First-principles data

r2SCAN+rVV10 run on monoclinic (P21/c) ZrO2 with Al on 6.25% of the cation sites and compensating vacancies on 1.56% of the O sites, stress-free, one quasi-random Zr30Al2O63 cell (remark: not checked against measurements) finished: energy relative to the polar orthorhombic Pca2_1 phase = -27.0 meV per formula unit
LAK run on YNiGa4 (space group Cmcm), r2SCAN structure, axes a < c < b finished: ρλ along the a axis at constant λ = 12.8 ×10⁻¹⁶ Ω m², ρλ along the b axis at constant λ = 26.6 ×10⁻¹⁶ Ω m², ρ₀λ product along c (constant mean free path approximation) = 13.9 ×10⁻¹⁶ Ω m², resistivity scaling figure of merit ρλ (constant-λ approximation, from orientation-averaged σ) = 16.0 ×10⁻¹⁶ Ω m²
rev-vdW-DF2//r2SCAN+rVV10 run on SiMe3(NEt2) adsorbed on bare monoclinic WO3(001), coverage 0.92 per nm², reacted: its Si on 1 O, rearranged, and in the adsorbate 1 Si-C bond opened and 1 C-N bond formed (remark: not checked against measurements; electrons probably enter the slab's conduction band, so it's sensitive to the cell and method; other products may be lower) finished: adsorption energy with surface reaction, referenced to the gas-phase molecule (exothermic negative) = -2.26 eV
LAK run on TaPt2 (space group Cmcm), r2SCAN structure, axes c < b < a finished: Fermi velocity averaged over the Fermi surface = 6.30 ×10⁵ m/s
r²SCAN run on heavily calcium-doped ZnO (P63mc, 2.78% of the zinc replaced, 1.2×10²¹ dopant atoms/cm³), periodic array of neutral dopants, at the undoped r2SCAN lattice, no spin-orbit coupling (remark: not checked against measurements) finished: rms electron–impurity matrix element times supercell volume at momentum transfer 0.60 Å⁻¹, 1.05 eV from the band edge = 42 eV Å³
ωB97M-V//r2SCAN+rVV10 run on HexSH adsorbed on hydroxylated α-Al2O3(0001), with 15.3 bridging OH per nm², coverage 0.73 per nm², intact (remark: not checked against measurements) finished: adsorption energy (negative if bound) = -0.84 eV
ωB97X-D3(BJ) run on gaseous GeBr3⁺, singlet, cation of: tribromogermyl radical finished: energy of zero-point vibrations = 0.088 eV
r²SCAN run on quartz (SiO2) (space group P3221), complex of a native O interstitial and a Ge-on-Si substitution, charge 0, C1 symmetry, local vibrational mode: the only one, an asymmetric O-O-Si stretch, in a phonon gap (remark: its lab check passed, but had no case like this) finished: change in harmonic vibrational frequency upon ¹⁸O labeling of the ¹⁶O atom of the defect = -27.3 cm^-1, harmonic ¹⁶O → ¹⁸O isotope shift for an O atom 1.48 Å from the defect O atom = -17.1 cm^-1
PBE0-D3(BJ)//ωB97X-D3(BJ) run on prereaction complex for the ligand exchange RhF6(g) + AlH3(g) → RhHF5(g) + AlH2F(g), quartet (remark: not checked against measurements) finished: ΔH(298 K) relative to separated reactants = -424.9 kJ mol⁻¹
rev-vdW-DF2//r2SCAN+rVV10 run on Si(100)-(2×1), with one Br on each dimer atom, etch step (*Si)2(*SiBr)SiBr + HBr(g) → (*Si)(*SiBr)SiBr2 + *SiH (HBr breaking the Si-Si back bond), 1.18 nm² cell (remark: r2SCAN+rVV10 missed its lab check on barriers; a higher saddle may lie on the way; other bonds change too) finished: reaction barrier with respect to the adsorbed reactant = 2.04 eV, TS energy relative to separated reactants = 1.87 eV, effective barrier, defined as the largest rise from any state to a later state = 2.04 eV
rev-vdW-DF2 run on Zr(NEtMe)4 adsorbed on TiN(111), with a full layer of NH in the places of the next N, coverage 0.68 per nm², intact (remark: not checked against measurements; an idealized termination) finished: adsorption energy (negative if bound) = -0.82 eV
LAK on r2SCAN geometries run on InGaZnO4 in a low-density amorphous state at 5.53 g/cm³, O atom (bonded to 2 In and 2 Ga; 2.80 Å from the defect) at an O vacancy holding one H (charge +1; as H on metal; the missing O was bonded to 3 In and 1 Ga; nearest metals Ga at 1.9 Å, In at 2.2 Å, In at 2.4 Å, In at 2.6 Å and Zn at 3.3 Å) (remark: such values missed their lab check; a learned potential made the glass; includes a lasting rearrangement of the glass) finished: ¹⁷O quadrupole coupling C_Q (eQV_zz/h) = 3.22 MHz
optB88-vdW//rev-vdW-DF2 run on I loss from Ta(NH3)I3* to give Ta(NH3)I2* and I* on the N-terminated (10-11) facet of epsilon-TaN (remark: the same calculation in rev-vdW-DF2 missed its lab check; the saddle has no imaginary mode on a rigid slab) finished: activation energy (Ea) relative to the adsorbed reactant state = 0.03 eV
r2SCAN with semicore states run on amorphous In-Ga-Zn oxide (In:Ga:Zn = 1:3:2), O atom (bonded to 1 In and 2 Ga at 1.86 to 2.15 Å), defect-free, quenched sample 1 (remark: such values missed their lab check; a learned potential made the glass) finished: ¹⁷O quadrupole coupling C_Q (eQV_zz/h) = 5.81 MHz
r2SCAN ΔSCF run on a-InGaO (In:Ga = 1:5), Ga atom (with a share of the trapped electrons; neighbours O at 1.91, 1.92 and 1.93 Å; nearest metal Ga at 2.46 Å; 1.52 Å from the defect) at an O vacancy (charge 0; the missing O was bonded to 3 Ga; nearest metals Ga at 1.5 Å, Ga at 1.6 Å, Ga at 2.2 Å, Ga at 3.5 Å and Ga at 3.9 Å) (remark: not checked against measurements; a learned potential made the glass) finished: Ga 2p core-level binding energy shift relative to the Ga average in the defect-free film = -0.60 eV
scalar-relativistic MP2 run on isolated neutral Co–Sr diatomic system, lowest electronic state found, head-on collision, by centre-of-mass energy (remark: not checked against measurements; less sure, as one determinant describes the pair poorly; far from CCSD(T), as second order isn't enough) finished: distance of closest approach at 1 eV = 1.652 Å, distance of closest approach at 3 eV = 1.558 Å
RPBE//rev-vdW-DF2 run on the reaction CCO* → C2* + O* on Ir(111) finished: activation energy (Ea) relative to the adsorbed reactant state = 3.51 eV
r²SCAN run on wurtzite GaN (space group P63mc), As-on-Ga substitution, charge 0, atom: N with 1 As at 1.93 Å and 3 Ga at 1.96 to 2.00 Å, 1.9 Å from the defect finished: N Bader charge q (ground state) = -1.53 e, shift in the QTAIM atomic charge of N from its value in the defect-free crystal = 0.08 e
scalar-relativistic r2SCAN run on an isolated pair of neutral Ar and V atoms, lowest electronic state found, the interaction energy over the bare nuclei's repulsion (remark: not checked against measurements; r2SCAN's free V atom has a configuration that isn't the lowest in CCSD(T)) finished: screening function χ at an internuclear separation of 1.4 Å = 0.00407, screening function χ at an internuclear separation of 1.5 Å = 0.00295, screening function χ at an internuclear separation of 1.6 Å = 0.00210, screening function χ at an internuclear separation of 1.8 Å = 0.00101, screening function χ at an internuclear separation of 2 Å = 0.000458, screening function χ at an internuclear separation of 2.2 Å = 0.000198
detailed balance with unit sticking on rev-vdW-DF2 run on CF3CHO adsorbed on the Ru(0001) surface (remark: this method missed its lab check on binding energies) finished: lg(k_des/s⁻¹) at T = 200 °C = 2.0, lg(k_des/s⁻¹) at T = 300 °C = 4.8, lg(k_des/s⁻¹) at T = 400 °C = 6.7
HSE06 on r2SCAN geometries run on a-InZnO (In:Zn = 1:3), O atom (bonded to 2 In and 2 Zn at 1.95 to 2.08 Å), defect-free, quenched sample 3 (remark: such values missed their lab check; a learned potential made the glass) finished: ¹⁷O quadrupole coupling C_Q (eQV_zz/h) = 3.75 MHz
transition-state theory on optB88-vdW//r2SCAN+rVV10 run on AlN(0001), with NH2 on three in four of the top Al atoms and NH3 on the rest, reaction N-H* + Hf(MeCp)2Me(OMe) → N-Hf(MeCp)2(OMe)* + CH4 (Hf(MeCp)2Me(OMe) = methoxo(methyl)bis(methylcyclopentadienyl)hafnium), 1.00 nm² cell, gas at 10 Pa (remark: r2SCAN+rVV10 missed its lab check on sticking probabilities; an approximate top, which may be no true saddle; the polar slab has an unscreened field; the saddle may be that of another motion) finished: Arrhenius activation energy Ea with the adsorbed state as initial state, T = 250 °C = 2.06 eV, log10 of the rate constant from the adsorbed state in s⁻¹ at 250 °C = -8.5, log10 of the backward rate constant (s⁻¹) at 250 °C = -2.8, lg of the reactive collision probability at the surface at 250 °C = -17.5
scalar-relativistic PBE0 run on an isolated pair of neutral In and La atoms, lowest electronic state found, classical scattering by the repulsive part of the potential, by centre-of-mass energy (remark: not checked against measurements) finished: transport cross section at 100 eV = 5.86 Å², transport cross section at 300 eV = 3.67 Å², transport cross section at 1000 eV = 2.08 Å², transport cross section at 3000 eV = 1.12 Å²
r2SCAN+rVV10 with HSE06 band edges run on 2H-MoSe2 (space group P63/mmc), interstitial Cl, with the pure elements as reservoirs (remark: a lower state may be missing; not converged with the cell's size; not checked against measurements) finished: defect formation enthalpy with the Fermi energy at midgap = 1.95 eV, q minimizing the formation energy E_f(q) at EF = Eg/2 above the VBM = -1 e